Computed values

Formula & Symmetry & Theory & Result \\
\hline
AcThRh₂ & #59 & DFT (r2SCAN) & net magnetization 0.00 μB per atom \\
KNbO2 & Cm & DFT (r2SCAN) & V/N 13.2 Å3/atom \\